formula, theory, remark, result
CaF2/Si(111) interface, HSE06 hybrid DFT, an idealized interface; this method failed its lab check, valence-band offset (CaF2 minus Si) -7.03 eV; conduction-band offset (CaF2 minus Si) 1.26 eV
Ge/Si(110) interface, HSE06 hybrid DFT, -, valence-band offset (Ge minus Si) 0.90 eV; conduction-band offset (Ge minus Si) -0.02 eV
interface of Ge on Si0.25Ge0.75(001), HSE06 hybrid DFT, the alloy is an ordered stand-in, valence-band offset (Ge minus Si0.25Ge0.75) 0.21 eV; conduction-band offset (Ge minus Si0.25Ge0.75) 0.06 eV
Si0.75Ge0.25/Si(001) interface, HSE06 hybrid DFT, the alloy is an ordered stand-in, valence-band offset (Si0.75Ge0.25 minus Si) 0.20 eV; conduction-band offset (Si0.75Ge0.25 minus Si) -0.05 eV